{"formula": "In2O", "sg": "No. 224", "case": "under an applied pressure of 2 GPa", "xc": "DFT (LDA)", "electronic density of states near the Fermi level (within about 0.2 eV) [states/eV per atom]": 0.499}
{"formula": "Mo2N", "sg": "R-3m", "case": "-1.5% biaxial strain in the (0001) plane", "xc": "DFT-PBEsol", "electronic density of states near the Fermi level (within about 0.2 eV) [states/eV per atom]": 0.556, "mean Fermi speed [10⁵ m/s]": 4.099}
{"formula": "fluorite-type NiSi2", "case": "under an applied pressure of 3 GPa", "xc": "RPBE", "electronic density of states near the Fermi level (within about 0.2 eV) [states/eV per atom]": 0.287, "mean Fermi speed [10⁵ m/s]": 6.603}
{"formula": "TiMo3N4", "sg": "No. 187", "case": "+3% (11-20) biaxial strain, out-of-plane dimension fixed", "xc": "DFT-PBE", "electronic density of states near the Fermi level (within about 0.2 eV) [states/eV per atom]": 0.467, "energy relative to the unstrained structure [meV atom⁻¹]": 41.49, "mean biaxial stress (tension positive) [GPa]": 20.83}
{"formula": "W2In2GaC", "sg": "No. 38", "xc": "DFT-PBE", "electronic density of states near the Fermi level (within about 0.2 eV) [states/eV per atom]": 0.503}
{"formula": "SrZn2Ag", "sg": "No. 123", "xc": "DFT-PBEsol", "electronic density of states near the Fermi level (within about 0.2 eV) [states/eV per atom]": 0.529, "mean Fermi speed [10⁵ m/s]": 5.129, "G_VRH [GPa]": 18.42, "E_VRH [GPa]": 49.20, "C11 [GPa]": 54.78, "C12 [GPa]": 45.28}
{"formula": "MoRu", "sg": "No. 187", "case": "+2.4% (0001) biaxial strain, out-of-plane dimension fixed", "xc": "r2SCAN+SOC", "electronic density of states near the Fermi level (within about 0.2 eV) [states/eV per atom]": 0.968, "mean Fermi speed [10⁵ m/s]": 4.650, "energy relative to the unstrained structure [meV atom⁻¹]": 34.06, "mean biaxial stress (tension positive) [GPa]": 14.80}
{"formula": "CoRu", "sg": "P63/mmc", "xc": "BLYP", "electronic density of states near the Fermi level (within about 0.2 eV) [states/eV per atom]": 1.457, "spin polarization around the Fermi energy [%]": -13.51, "G_VRH [GPa]": 105.9, "E_VRH [GPa]": 274.1, "C11 [GPa]": 376.1, "C12 [GPa]": 167.8}
{"formula": "TaMoS3Se", "sg": "P3m1", "xc": "PW91", "electronic density of states near the Fermi level (within about 0.2 eV) [states/eV per atom]": 0.414}
{"formula": "Ti2PdZn", "sg": "No. 123", "xc": "AM05", "electronic density of states near the Fermi level (within about 0.2 eV) [states/eV per atom]": 1.034, "mean Fermi speed [10⁵ m/s]": 2.639}
{"formula": "ScBi2TiO6", "sg": "No. 146", "xc": "RPBE", "electronic density of states near the Fermi level (within about 0.2 eV) [states/eV per atom]": 0.233}
{"formula": "CdMn4S5", "sg": "No. 166", "xc": "DFT-PBEsol", "electronic density of states near the Fermi level (within about 0.2 eV) [states/eV per atom]": 0.468, "spin polarization around the Fermi energy [%]": -18.41, "highest spin magnetic moment among all atomic sites [μ_B]": 3.910}
{"formula": "TiWN2", "sg": "No. 166", "case": "under an applied pressure of 1.5 GPa", "xc": "DFT-PBE", "electronic density of states near the Fermi level (within about 0.2 eV) [states/eV per atom]": 0.512, "mean Fermi speed [10⁵ m/s]": 6.146}
{"formula": "ordered Sn0.125Si0.375Ge0.5", "sg": "No. 156", "case": "-1% equibiaxial strain in (11-20)", "xc": "DFT-PBEsol", "electronic density of states near the Fermi level (within about 0.2 eV) [states/eV per atom]": 0.046, "energy relative to the unstrained structure [meV atom⁻¹]": 2.416, "mean biaxial stress (tension positive) [GPa]": -1.577}
{"formula": "Ru2CoNiAl4", "sg": "R-3m", "xc": "DFT-PBEsol", "electronic density of states near the Fermi level (within about 0.2 eV) [states/eV per atom]": 0.210}
{"formula": "LiSc2Ga2", "sg": "No. 127", "case": "+2.4% (100) biaxial strain, out-of-plane dimension fixed", "xc": "DFT-PBE", "remark": "doubtful: the k-mesh, or the interpolation on it, may be too coarse", "electronic density of states near the Fermi level (within about 0.2 eV) [states/eV per atom]": 0.783}
{"formula": "InVSe4", "sg": "No. 10", "case": "strained +3% in shear between [001] and [010]", "xc": "DFT (LDA)", "electronic density of states near the Fermi level (within about 0.2 eV) [states/eV per atom]": 0.575, "highest spin magnetic moment among all atomic sites [μ_B]": 0.000}
{"formula": "Mo2PtAg", "sg": "No. 25", "case": "uniaxially strained by -2% along [001]", "xc": "DFT-PBE", "electronic density of states near the Fermi level (within about 0.2 eV) [states/eV per atom]": 0.642, "mean Fermi speed [10⁵ m/s]": 3.566, "energy relative to the unstrained structure [meV atom⁻¹]": 5.978, "σ_uniaxial (tensile > 0) [GPa]": -6.118}
{"formula": "PtCoSi4", "sg": "R-3m", "case": "at 10 GPa", "xc": "DFT-PBEsol", "electronic density of states near the Fermi level (within about 0.2 eV) [states/eV per atom]": 0.180}
{"formula": "ReSSe", "sg": "R3m", "xc": "r2SCAN+rVV10", "electronic density of states near the Fermi level (within about 0.2 eV) [states/eV per atom]": 0.671, "mean Fermi speed [10⁵ m/s]": 3.630}
{"formula": "CsCl-type YCu", "case": "using the YZn cell parameters", "xc": "DFT-PBEsol", "electronic density of states near the Fermi level (within about 0.2 eV) [states/eV per atom]": 0.614, "mean Fermi speed [10⁵ m/s]": 5.582}
{"formula": "GaInNSb", "sg": "No. 160", "xc": "DFT (LDA)", "electronic density of states near the Fermi level (within about 0.2 eV) [states/eV per atom]": 0.245}
{"formula": "TaNbN", "sg": "No. 156", "xc": "WC", "electronic density of states near the Fermi level (within about 0.2 eV) [states/eV per atom]": 0.374, "mean Fermi speed [10⁵ m/s]": 6.453}
{"formula": "LaNdCuO4", "sg": "No. 107", "xc": "DFT-r2SCAN", "remark": "doubtful", "electronic density of states near the Fermi level (within about 0.2 eV) [states/eV per atom]": 0.726}
{"formula": "PtAuGe2", "sg": "Pnnm", "xc": "PW91", "electronic density of states near the Fermi level (within about 0.2 eV) [states/eV per atom]": 0.378}
{"formula": "TaNbVN3", "sg": "No. 156", "case": "+3.6% equibiaxial strain in (0001)", "xc": "revPBE", "remark": "doubtful", "electronic density of states near the Fermi level (within about 0.2 eV) [states/eV per atom]": 0.166}
{"formula": "LaNi2Si2", "sg": "I4/mmm", "xc": "DFT-PBEsol", "electronic density of states near the Fermi level (within about 0.2 eV) [states/eV per atom]": 0.802}
{"formula": "Cd2SbI", "sg": "No. 166", "xc": "rev-vdW-DF2", "electronic density of states near the Fermi level (within about 0.2 eV) [states/eV per atom]": 0.306, "mean Fermi speed [10⁵ m/s]": 6.916}
{"formula": "NbP", "sg": "No. 194", "case": "initialized in the wurtzite phase", "xc": "DFT (LDA)", "electronic density of states near the Fermi level (within about 0.2 eV) [states/eV per atom]": 0.487, "mean Fermi speed [10⁵ m/s]": 4.381, "total energy with respect to the I41md structure [meV atom⁻¹]": 517.4}
{"formula": "KInOSe", "sg": "No. 25", "case": "uniaxially strained by -2.4% along [100]", "xc": "LAK", "electronic density of states near the Fermi level (within about 0.2 eV) [states/eV per atom]": 0.093}
{"formula": "ordered Ta0.5Nb0.5STe", "sg": "No. 156", "xc": "r2SCAN+rVV10", "electronic density of states near the Fermi level (within about 0.2 eV) [states/eV per atom]": 1.005}
{"formula": "TaSe2", "sg": "No. 194", "xc": "DFT-PBEsol", "electronic density of states near the Fermi level (within about 0.2 eV) [states/eV per atom]": 0.774}